With PBEsol, we obtain for Mg2Ru5B4 in Pbam a resistivity rise at 300 K of 0.40 % per K, a resistivity at 77 K of 3.5 μΩ cm, a resistivity of 8nm wire along best of three axes at 300 K of 26 μΩ cm, a current weighted mean free path at 300 K of 6.5 nm, a Drude lifetime at 300 K of 17 fs and an electronic thermal conductivity by Wiedemann Franz at 300 K of 25 W/(m K).

With r2SCAN+U, we obtain for triclinic CaY3Ti4O12 in P1, triclinic (remark: without LO-TO splitting) a highest zone-center phonon frequency of 672 cm-1.

With r2SCAN, we obtain for cubic iron ditelluride in Pa-3, cubic a calculated band gap of 0.0 eV. In experiments on FeTe2 (Pnnm), the band gap is 0.92 eV (thermal gap).

Calculations on hexagonal SrLa4Si3O13 in P63, hexagonal with r2SCAN (remark: without LO-TO splitting) yield a highest zone-center phonon frequency of 1003 cm-1.

Calculations on orthorhombic ZrCrSi in Pnma, orthorhombic with r2SCAN yield a rms displacement at 298 K (Si, a) of 0.066 Å, a rms displacement at 298 K (Si, b) of 0.067 Å and a rms displacement at 298 K (Si, c) of 0.077 Å.

Calculations on Ba3OTe2 in Pnma (at 300 K) with r2SCAN+rVV10 yield a frequency below which heat is carried (50%) of 33 cm-1 and a frequency below which heat is carried (90%) of 97 cm-1.

With r2SCAN+rVV10, we obtain for grumiplucite (Bi2HgS4) in C2/m (at 300 K) a median speed (heat carriers along the worst direction) of 1.1 km/s and a median lifetime (heat carriers along the worst direction) of 22 ps.

With r2SCAN+U, we obtain for tetragonal Mg6ZnMnO8 in P4/mmm, tetragonal (at a temperature of 600 K) a median free path (heat carriers) of 63 nm, a median speed (heat carriers) of 5.3 km/s and a median lifetime (heat carriers) of 14 ps.

Calculations on trigonal MgCdSeS in P3m1, trigonal with r2SCAN+rVV10 and r2SCAN yield an electron Frohlich coupling of 0.629, an electron polaron binding of 23 meV, an electron polaron mass of 0.20 m_e, a hole Frohlich coupling of 1.41, a hole polaron binding of 53 meV and a hole polaron mass of 1.4 m_e.

Calculations on orthorhombic LaZr2F11 in Ibam, orthorhombic with r2SCAN yield an electronic permittivity of 2.33, an ionic permittivity of 6.19, a refractive index of 1.53, a birefringence of 0.032, a reflectance below the gap of 0.044 and an electronic polarisability of 16.2 Å³ per formula unit.

Calculations on KAl(CO3)2 in R-3 with r2SCAN yield a rms displacement along one axis at 298 K (K) of 0.115 Å, a rms displacement along one axis at 298 K (Al) of 0.078 Å, a rms displacement along one axis at 298 K (C) of 0.078 Å and a rms displacement along one axis at 298 K (O) of 0.094 Å.

Calculations on mobile electrons in tetragonal NbO(AsO4) in P4/n, tetragonal with r2SCAN+SOC yield a Seebeck coefficient at 900 K (doping 1e+18 per cm³) of -664 μV/K, a Seebeck coefficient at 900 K (doping 1e+19 per cm³) of -466 μV/K, a Seebeck coefficient at 900 K (doping 1e+20 per cm³) of -271 μV/K and a Seebeck coefficient at 900 K (doping 1e+21 per cm³) of -94 μV/K.

Calculations on p-type transport in trigonal magnesium orthosilicate in P-3m1, trigonal with HSE06+SOC yield a Seebeck coefficient at 300 K (doping 1e+18 per cm³) of 664 μV/K, a Seebeck coefficient at 300 K (doping 1e+19 per cm³) of 466 μV/K, a Seebeck coefficient at 300 K (doping 1e+20 per cm³) of 272 μV/K and a Seebeck coefficient at 300 K (doping 1e+21 per cm³) of 106 μV/K.

With r2SCAN, we obtain for orthorhombic VRh in Cmmm, orthorhombic a highest phonon frequency of 335 cm-1, a mean phonon frequency of 194 cm-1, a Debye temperature of the mean phonon frequency of 372 K, a widest phonon gap of 0 cm-1, a zero point energy of 36.1 meV/atom and an isochoric specific heat at 298 K of 0.300 J/(g K).

Calculations on p-type transport in tetragonal SrCuTeF in P4/nmm, tetragonal with r2SCAN+SOC yield a highest power factor over relaxation time (300 K) of 5.7 ×10¹⁰ W/(m K² s), a highest power factor over relaxation time (600 K) of 19 ×10¹⁰ W/(m K² s) and a highest power factor over relaxation time (900 K) of 33 ×10¹⁰ W/(m K² s).

With r2SCAN and HSE06, we obtain for hexagonal K3GdSi2O7 in P63/mcm, hexagonal a highest polar longitudinal frequency of 1039 cm-1.

With r2SCAN+U, we obtain for monoclinic Sr2Fe(BO3)2 in C2/m, monoclinic (remark: has imaginary modes; without LO-TO splitting) a highest zone-center phonon frequency of 1269 cm-1.

With r2SCAN, we obtain for orthorhombic InGa2N3 in Cmc21, orthorhombic (at a temperature of 600 K) a lattice thermal conductivity (a) of 26 W/(m K), a lattice thermal conductivity (b) of 28 W/(m K) and a lattice thermal conductivity (c) of 29 W/(m K).

With r2SCAN, we obtain for SrTa2O6 in C2/m a mean phonon frequency (Sr) of 133 cm-1, a mean phonon frequency (Ta) of 186 cm-1 and a mean phonon frequency (O) of 455 cm-1.

With r2SCAN+U, we obtain for triclinic Y2V2O7 in P-1, triclinic (at a temperature of 600 K) a lattice thermal conductivity (a) of 3.4 W/(m K), a lattice thermal conductivity (b) of 3.2 W/(m K) and a lattice thermal conductivity (c) of 3.4 W/(m K).

Calculations on rhombohedral RbLaS2 in R-3m, rhombohedral with r2SCAN+rVV10 yield a highest phonon frequency of 286 cm-1, a highest longitudinal phonon frequency at gamma of 286 cm-1, a mean phonon frequency of 146 cm-1, a Debye temperature of the mean phonon frequency of 280 K, a widest phonon gap of 21 cm-1 and a zero point energy of 27.2 meV/atom.

With r2SCAN, we obtain for monoclinic Mg2TaN3 in C2/c, monoclinic (at a temperature of 300 K) a lattice thermal conductivity (a) of 28 W/(m K), a lattice thermal conductivity (b) of 15 W/(m K) and a lattice thermal conductivity (c) of 30 W/(m K).

With r2SCAN, we obtain for AuGaO2 in R-3m a rms displacement at 298 K (Au, c) of 0.067 Å, a rms displacement at 298 K (Au, perpendicular to c) of 0.080 Å, a rms displacement at 298 K (Ga, c) of 0.077 Å, a rms displacement at 298 K (Ga, perpendicular to c) of 0.061 Å, a rms displacement at 298 K (O, c) of 0.072 Å and a rms displacement at 298 K (O, perpendicular to c) of 0.072 Å.

With r2SCAN, we obtain for orthorhombic Al5P3S3 in Pmm2, orthorhombic (at a temperature of 600 K) a frequency below which heat is carried (50%) of 74 cm-1 and a frequency below which heat is carried (90%) of 190 cm-1.

Calculations on holes in BaGaGeH in P3m1 with r2SCAN+SOC (remark: The undoped crystal's own electrons and holes change the coefficient by 10 μV/K or more up to 10¹⁸ per cm³ at 600 K and up to 10¹⁹ at 900 K, and the second set's often at heavier doping and lower temperature too. Those values, of which some even have their sign reversed, hang on the gap, and on giving electrons and holes the same relaxation time. r2SCAN usually makes a gap too narrow. HSE06 gives these bands a gap of 0.81 eV) yield a Seebeck coefficient at 900 K (doping 1e+18 per cm³) of -109 μV/K, a Seebeck coefficient at 900 K (doping 1e+19 per cm³) of 389 μV/K, a Seebeck coefficient at 900 K (doping 1e+20 per cm³) of 262 μV/K and a Seebeck coefficient at 900 K (doping 1e+21 per cm³) of 136 μV/K.

With r2SCAN, we obtain for Er3Ni6Al2 in Im-3m a plasma energy of 2.3 eV, a root mean square Fermi speed of 0.25 ×10⁶ m/s, a states of both spins at Fermi level of 0.52 per eV per atom, an electron phonon coupling lambda of 0.32, a transport electron phonon coupling of 0.29 and a phonon energy below which half of the transport coupling lies of 18 meV.

Calculations on rhombohedral Ag2TiTeO6 in R3, rhombohedral with r2SCAN (remark: without LO-TO splitting) yield a highest zone-center phonon frequency of 669 cm-1.

With r2SCAN+U and HSE06, we obtain for HfVO4 in C2/m a strongest infrared line of 410 cm-1, a strongest infrared line's intensity of 1656 km/mol, a total infrared intensity of 7786 km/mol and a highest polar longitudinal frequency of 1029 cm-1.

Calculations on orthorhombic CaVSb2O8 in Cmmm, orthorhombic with r2SCAN+U and HSE06 yield a highest polar longitudinal frequency of 858 cm-1.

Calculations on calcite-type iron borate with r2SCAN+U yield a rms displacement along one axis at 0 K (Fe) of 0.038 Å, a rms displacement along one axis at 0 K (B) of 0.050 Å and a rms displacement along one axis at 0 K (O) of 0.052 Å.

Calculations on orthorhombic potassium tetrachloroferrate(III) in Pnna, orthorhombic with r2SCAN+U+rVV10 and HSE06 yield a strongest infrared line of 371 cm-1, a strongest infrared line's intensity of 201 km/mol, a total infrared intensity of 748 km/mol and a highest polar longitudinal frequency of 408 cm-1.

Calculations on AgCd2GaTe4 in I-42m with r2SCAN and r2SCAN+rVV10 (remark: signs depend on the cell's orientation) yield a Pockels coefficient (r41) of 6.37 pm/V and a Pockels coefficient (r63) of 5.94 pm/V.